DFT results

| Compound | Symmetry | Method | Result |
|---|---|---|---|
| Tl3MnPu2Te6 | No. 12 | HSE06 | computed band gap 0.00 eV |
| Rb2SnCl6 | Fm-3m | r2SCAN+rVV10 | shear modulus 9.9 GPa; Young's modulus 25.2 GPa; Poisson ratio 0.27; density 3.32 g/cm³; hydrostatic bulk modulus 18.2 GPa; universal anisotropy index 0.52 |
| orthorhombic perovskite SmFeO3 | - | r²SCAN | Neel temperature without 4f moments 626 K; mean field temperature without 4f moments 851 K; Curie Weiss temperature without 4f moments -790 K; magnon bandwidth 98 meV; fastest magnon speed 34 km/s |
| Ti5WRh4 | No. 123 | r²SCAN | absorption of a small sphere in water (400 to 700 nm) 12 μm²/μm³; absorption of a small sphere in water (700 to 1350 nm) 4.8 μm²/μm³ |